Simulation summary

DFT-HSE06 predicts that a (100)-oriented surface of SrVO2(PO4) (P2_1/c, monoclinic) (outermost layer O, subsurface O and VP, from the bulk band edges) has an ionisation energy of 9.4 eV.

DFT-HSE06 predicts that BeZnSi2As4 (101) (I-4, tetragonal) (outermost layer a half layer of As, subsurface Be, from the bulk band edges) has an ionisation energy of 5.5 eV.

DFT-HSE06 predicts that AgBF4 (210) (Pnma, orthorhombic) (outermost layer F, subsurface F, F and AgBF, from the bulk band edges) has an ionisation energy of 9.1 eV.

DFT-r2SCAN gives CuGaSeS (010) (Cc, monoclinic) (outermost layer Cu, subsurface GaSeS, from the bulk band edges) an ionisation energy of 5.2 eV.

DFT-HSE06 predicts that Ba(AsF6)2 (001) (P1, triclinic) (outermost layer F, subsurface F and F, from the bulk band edges) has an ionisation energy of 12.5 eV.

DFT-r2SCAN predicts that Mg3HgS4 (010) (Pmn2_1, orthorhombic) (outermost layer MgHgS2, subsurface Mg2S2, from the bulk band edges) has an ionisation energy of 6.7 eV.

DFT-HSE06 gives BiScS3 (10-2) (P2_1/m, monoclinic) (outermost layer S, subsurface ScS, from the bulk band edges) an ionisation energy of 5.8 eV.

DFT-HSE06 gives Ga2Te5 (110) (I4/m, tetragonal) (outermost layer a half layer of Te, subsurface Te and Te, from the bulk band edges) an ionisation energy of 5.4 eV.

DFT-HSE06 predicts that C10H10N8Ni (110) (P-1, triclinic) (outermost layer H, subsurface a half layer of C6H4N6, C, HN, C, H, Ni, H, N, CHN, H, CH, C3HN2, C3HN2, CH, H, CHN, N, H, Ni, H, C, HN, C, H, C6H4N6, H, C and N, from the bulk band edges) has an ionisation energy of 6.4 eV.

DFT-HSE06 predicts that alpha-MnMoO4 (001) (C2/m, monoclinic) (outermost layer 2 O, subsurface Mn, from the bulk band edges) has an ionisation energy of 7.0 eV.

r2SCAN+U predicts that MnGa2TeO8 (010) (Cmmm, orthorhombic) (outermost layer 2 O, subsurface MnGa2TeO4, from the bulk band edges) has an ionisation energy of 7.9 eV.

DFT-HSE06 gives LiNO3·3H2O (112) (Cmcm, orthorhombic) (outermost layer O (out of NO3H), subsurface H, NO2H (out of NO3H) and H, from the bulk band edges) an ionisation energy of 8.1 eV.

DFT-HSE06 predicts that BaC4O4 (100) (I4/mcm, tetragonal) (outermost layer 2 O, subsurface 2 C, from the bulk band edges) has an ionisation energy of 6.2 eV.

DFT-HSE06 gives Ca2BiFeO6 (111) (C2/m, monoclinic) (outermost layer O, subsurface O and O, from the bulk band edges) an ionisation energy of 6.4 eV.

DFT-HSE06 predicts that the (116) surface of Ca2YW2O8(AsO4) (I41/a) (ending in O over O, O and O, from the bulk band edges) has an ionisation energy of 8.6 eV.

DFT-HSE06 gives low-temperature Ru2Ge3 (010) (outermost layer 2 Ge, subsurface 2 Ru, from the bulk band edges) an ionisation energy of 4.1 eV.

r2SCAN+U predicts that NaFeF3 (001) (Cmcm, orthorhombic) (outermost layer F, subsurface Fe, from the bulk band edges) has an ionisation energy of 5.5 eV.

r2SCAN+rVV10 gives the (001) surface of Ga4SnSb2Se (I-42m) (ending in half a plane of Sb over 2 Ga, from the bulk band edges) an ionisation energy of 4.8 eV.

DFT-HSE06 predicts that Ba2W3O10 (001) (C2/m, monoclinic) (outermost layer a half layer of O, subsurface WO2, from the bulk band edges) has an ionisation energy of 4.7 eV.

DFT-HSE06 predicts that β-Si3N4 (0001) (P6_3/m, hexagonal) (outermost layer Si3N4, subsurface Si3N4, from the bulk band edges) has an ionisation energy of 6.7 eV.

DFT-HSE06 predicts that Ca3Bi2Te6 (0001) (R-3m, rhombohedral) (outermost layer Te, subsurface Bi, from the bulk band edges) has an ionisation energy of 5.4 eV.

DFT-HSE06 gives Ba2UO2(PO4)2 (01-1) (P-1, triclinic) (outermost layer O, subsurface 2 O, from the bulk band edges) an ionisation energy of 7.7 eV.

DFT-HSE06 predicts that the (112) surface of ZnSO4 (Cmcm) (ending in O over O, from the bulk band edges) has an ionisation energy of 9.4 eV.

r2SCAN+rVV10 predicts that In2Se5 (110) (I4/m, tetragonal) (outermost layer a half layer of Se, subsurface Se and In2Se2, from the bulk band edges) has an ionisation energy of 6.0 eV.

DFT-HSE06 gives alpha-rhombohedral B (0001) (outermost layer B, subsurface B and B, from the bulk band edges) an ionisation energy of 6.0 eV.

DFT-HSE06 gives C10H18O4Sn2 (01-1) (P-1, triclinic) (outermost layer H, subsurface 2 H (out of 3 H), C, a half layer of H, Sn, HC, H (out of 3 H), C, H, 2 H and H, from the bulk band edges) an ionisation energy of 5.4 eV.

DFT-HSE06 predicts that the (010) surface of Ba2Ta2O7 (Cmcm) (ending in 2 O over Ba, from the bulk band edges) has an ionisation energy of 8.1 eV.

r2SCAN+rVV10 gives the (001) surface of CuInSiTe4 (I-4) (ending in half a plane of Te over CuIn, from the bulk band edges) an ionisation energy of 4.7 eV.

DFT-HSE06 gives the (100) surface of Ca5Ga6O14 (Cmc21) (ending in 2 O over CaGa, from the bulk band edges) an ionisation energy of 6.5 eV.

DFT-HSE06 gives MgHg2CdTe4 (102) (I-42m, tetragonal) (outermost layer MgHg2CdTe4, subsurface MgHg2CdTe4, from the bulk band edges) an ionisation energy of 5.6 eV.

r2SCAN+rVV10 gives TlNdTe2 (10-110) (R-3m, rhombohedral) (outermost layer Te, subsurface TlNd, from the bulk band edges) (remark: 4f levels left out) an ionisation energy of 4.3 eV.

r2SCAN+rVV10 predicts that CuZn(OH)3Cl (010) (P2_1/m, monoclinic) (outermost layer a half layer of H, subsurface a half layer of O, a half layer of Cu, a half layer of O, a half layer of H and ZnOHCl, from the bulk band edges) has an ionisation energy of 6.0 eV.